Calculated properties

Ag2PbGeS4 [Ama2, orthorhombic], mobile electrons by r2SCAN+SOC (remark: The undoped crystal's own electrons and holes change the coefficient by 10 μV/K or more up to 10¹⁸ per cm³ at 900 K, and the second set's often at heavier doping and lower temperature too. Those values hang on the gap, and on giving electrons and holes the same relaxation time. r2SCAN usually makes a gap too narrow. HSE06 gives these bands a gap of 1.84 eV) => maximum PF/τ at 300 K 9.8 ×10¹⁰ W/(m K² s), maximum PF/τ at 600 K 22 ×10¹⁰ W/(m K² s), maximum PF/τ at 900 K 31 ×10¹⁰ W/(m K² s)
alpha-BeH2 [Ibam], holes by r2SCAN+SOC => maximum PF/τ at 300 K 24 ×10¹⁰ W/(m K² s), maximum PF/τ at 600 K 51 ×10¹⁰ W/(m K² s), maximum PF/τ at 900 K 71 ×10¹⁰ W/(m K² s)
tetragonal YTaO4 [I4_1/a, tetragonal], p-type transport by r2SCAN+SOC => maximum PF/τ at 300 K 23 ×10¹⁰ W/(m K² s), maximum PF/τ at 600 K 36 ×10¹⁰ W/(m K² s), maximum PF/τ at 900 K 37 ×10¹⁰ W/(m K² s)
ZnAlAsSe [R3m], holes by r2SCAN+SOC => (PF/τ)_max (300 K, abs(S) ≥ 100 μV/K) 6.9 ×10¹⁰ W/(m K² s), (PF/τ)_max (600 K, abs(S) ≥ 100 μV/K) 28 ×10¹⁰ W/(m K² s)
RhSbSe [P2_13, cubic], mobile electrons by HSE06+SOC => (PF/τ)_max (300 K, abs(S) ≥ 100 μV/K) 19 ×10¹⁰ W/(m K² s)
Li2UMo2O10 [P-1], holes by HSE06+SOC (remark: The holes are so heavy that they may hop rather than move in bands, which the calculation assumes) => maximum PF/τ at 300 K 4.7 ×10¹⁰ W/(m K² s), maximum PF/τ at 600 K 3.1 ×10¹⁰ W/(m K² s), maximum PF/τ at 900 K 3.1 ×10¹⁰ W/(m K² s)
AgHg2GaS4 (silver mercury gallium sulfide) [I-42m, tetragonal], p-type transport by HSE06+SOC => (PF/τ)_max (300 K, abs(S) ≥ 100 μV/K) 15 ×10¹⁰ W/(m K² s)
ordered BaAgSb0.5P0.5 [P-6m2, hexagonal], p-type transport by r2SCAN+SOC (remark: The undoped crystal's own electrons and holes change the coefficient by 10 μV/K or more up to 10¹⁸ per cm³ at 300 K, up to 10¹⁹ at 600 K and up to 10²⁰ at 900 K, and the second set's often at heavier doping and lower temperature too. Those values hang on the gap, and on giving electrons and holes the same relaxation time. r2SCAN usually makes a gap too narrow. HSE06 gives these bands a gap of 0.38 eV) => maximum PF/τ at 300 K 3.1 ×10¹⁰ W/(m K² s), maximum PF/τ at 600 K 11 ×10¹⁰ W/(m K² s), maximum PF/τ at 900 K 20 ×10¹⁰ W/(m K² s)
BaAl2Te4 (barium aluminum telluride) [P4/nbm, tetragonal], mobile electrons by r2SCAN+SOC => maximum PF/τ at 300 K 3.0 ×10¹⁰ W/(m K² s), maximum PF/τ at 600 K 9.5 ×10¹⁰ W/(m K² s), maximum PF/τ at 900 K 17 ×10¹⁰ W/(m K² s)
ZrSeS [P3m1, trigonal], mobile electrons by HSE06+SOC => (PF/τ)_max (300 K, abs(S) ≥ 100 μV/K) 24 ×10¹⁰ W/(m K² s)
MgS2O6F2 [P-3, trigonal], p-type transport by r2SCAN+SOC (remark: The holes are so heavy that they may hop rather than move in bands, which the calculation assumes) => maximum PF/τ at 300 K 17 ×10¹⁰ W/(m K² s), maximum PF/τ at 600 K 16 ×10¹⁰ W/(m K² s), maximum PF/τ at 900 K 14 ×10¹⁰ W/(m K² s)
LaInTeO6 [P-31c, trigonal], p-type transport by r2SCAN+SOC (remark: The holes are so heavy that they may hop rather than move in bands, which the calculation assumes) => maximum PF/τ at 300 K 17 ×10¹⁰ W/(m K² s), maximum PF/τ at 600 K 19 ×10¹⁰ W/(m K² s), maximum PF/τ at 900 K 18 ×10¹⁰ W/(m K² s)